PET-MAD-S 1.6 (machine-learned potential) run on Ga4PAs2Sb (space group Pm), on the lattice of In4PAs2Sb (remark: without LO-TO splitting) finished: highest Γ-point phonon frequency = 261 cm⁻¹
DFT-PBEsol run on CaF2-type nickel disilicide (remark: without LO-TO splitting) finished: highest Γ-point phonon frequency = 330 cm⁻¹
SevenNet-l3i5 (machine-learned potential) run on Zn4CdCuO6 (space group Cm, #8) (remark: without LO-TO splitting) finished: highest Γ-point phonon frequency = 513 cm⁻¹
DFT-PBEsol run on sodium antimony hexafluoride (NaSbF6) (space group Fm-3m, #225), uniaxial [110] strain of +1.6% (remark: without LO-TO splitting) finished: highest Γ-point phonon frequency = 628 cm⁻¹